Simulation summary

near-interface hydrogen interstitial in SiO$_{2}$/Si(001) model 2, 7.0 Å into the Si from interface 2, bonded to 2 Si at charge +1, bonded to 1 Si at charge -1; HISS (remark: one site in one model; its depth differs with its charge; the same calculation in HSE06 missed its lab check); energy of the +1/-1 charge transition level above the valence-band maximum of silicon 1.04 eV
a-InGaZnO (In:Ga:Zn = 2:1:3), Zn atom (bonded to 4 O; 3.00 Å from the defect) at interstitial H (charge -1; as H on metal; nearest metals Zn at 1.6 Å, Zn at 1.7 Å, Zn at 2.8 Å, Zn at 2.8 Å and Ga at 3.0 Å); DFT-r2SCAN (remark: not checked against measurements; a learned potential made the glass; usually not the lowest form at this charge; without the cell's charged background, about 0.2 eV higher per unit of positive charge; with the core hole its sign may differ); Zn 1s binding energy shift in the initial-state approximation, relative to the Zn mean in the pristine film 0.26 eV; initial-state Zn 1s core-level binding energy shift relative to the same atom in the defect-free structure -0.06 eV
gaseous Al(O2CH), name: (formato)aluminium; binary-encounter-Bethe (BEB) theory on G0W0 levels//ωB97X-D3(BJ) (remark: not checked against measurements); total ionization cross section at an incident electron energy of 70 eV 8.15 Å²; total ionization cross section at an incident electron energy of 100 eV 7.98 Å²; total ionization cross section at an incident electron energy of 200 eV 6.45 Å²; total ionization cross section at an incident electron energy of 500 eV 3.86 Å²; total ionization cross section at an incident electron energy of 1000 eV 2.36 Å²
clean (1$\bar{1}$02) face of α-phase Al$_{2}$O$_{3}$, etch step *AlF + HF(g) → *AlF-F + H (on 1 O), where F is shared with Al (HF splitting its H-F bond; once the site has reacted with 1 HF), 1.22 nm² supercell; r2SCAN+rVV10 (remark: not checked against measurements); energy of reaction (infinitely separated reactants to product) -1.18 eV
the reaction Ir(MeCp)(cod)* → Ir(cod)* + (MeCp)* on Ir(111) precovered with 5.0 O per nm², 1.61 nm² cell, cod: 1,5-cyclooctadiene; harmonic transition-state theory on optB88-vdW//rev-vdW-DF2 (remark: the same calculation in rev-vdW-DF2 missed its lab check on clean surfaces' barriers; the barrier may be too high, as the path starts above the reactants' lowest state; any barrier to entering the layer is left out; the saddle is mainly another motion than the bond's breaking; may be too fast, as any rise to the separated fragments isn't counted); log10 of the unblocked reaction probability per gas-surface encounter at 300 °C (no blocking by the layer) -0.2
amorphous indium gallium oxide with an atomic In:Ga ratio of 1:5, Ga atom (bonded to 4 O at 1.82 to 1.89 Å) (the 2nd highest in coupling of 4 such), quenched, defect-free, sample ID 4; DFT-r2SCAN (remark: such values missed their lab check; a learned potential made the glass); ⁷¹Ga quadrupolar coupling constant C_Q 14.1 MHz; electric-field-gradient (EFG) asymmetry η 0.49
the reactant complex of the gas-phase protolysis MoH2(EtCp)2 + HCOOH → MoH2(EtCp)(HCOO) + EtCpH, singlet; EtCpH: 1-ethylcyclopentadiene; ωB97X-D3(BJ); hydrogen–carbon distance for the bond that the reaction forms 2.79 Å; H-C MBO (bond formed on reaction) 0.00
GaN(0001) with three F for every four top Ga atoms, ligand transfer F* + Hacac → acac* + HF, which hands acac to a top Ga atom (originally bonded to 3 N and 3 F), surface unit cell of 1.40 nm²; HSE06-D3(BJ)//r2SCAN+rVV10 (remark: r2SCAN+rVV10 missed its lab check on barriers; a higher saddle may lie on the way; a more strongly bound state lies off this path; other bonds change too; the barrier may be largely the molecule's release from another site; the polar slab has an unscreened field); overall energy barrier, desorption included (largest energy rise from any state to any later state) 1.31 eV